Simulation summary

According to PBEsol, TiSi4C5 in P3m1 has a lowest optical phonon at the zone centre (negative if imaginary) of 101.7 cm⁻¹.
At the PBEsol level, ordered Sn0.125Ge0.625Si0.25 in Amm2 shows a lowest optical phonon at the zone centre (negative if imaginary) of 44.14 cm⁻¹.
According to HSE06, Mg2Cd2STe3 in Pmm2 has a lowest optical phonon at the zone centre (negative if imaginary) of 38.15 cm⁻¹.
At the PBEsol level, intermetallic W4Mo3 in R3m shows a lowest optical phonon at the zone centre (negative if imaginary) of 140.3 cm⁻¹, a resistivity from phonons at 300 K (in the basal plane) of 5.927 μΩ cm, a resistivity from phonons at 300 K (along c) of 5.854 μΩ cm, an electron-phonon coupling constant λ of 0.334 and an electrons' mean free path at 300 K of 14.27 nm.
According to PBEsol, MoGeO2 in R-3m has a lowest optical phonon at the zone centre (negative if imaginary) of 75.72 cm⁻¹.
At the MACE-MPA-0 (machine-learned potential) level, ordered K0.5Na0.5Mg0.25Zn0.75P in Fmm2 (uniaxial [100] strain of +1%) shows a lowest optical phonon at the zone centre (negative if imaginary) of 83.14 cm⁻¹.
At the PET-OMat-S (machine-learned potential) level, MgCd3S4 in C2/m (on the lattice of MgCd3Se4) shows a lowest optical phonon at the zone centre (negative if imaginary) of -58.90 cm⁻¹.
At the PBEsol level, Cs2SiCl5Br in I4mm shows a lowest optical phonon at the zone centre (negative if imaginary) of 47.26 cm⁻¹, a mean electronic relative permittivity of 2.942, a long-wavelength refractive index (mean over directions) of 1.715 and a birefringence (extraordinary less ordinary index) of 0.014.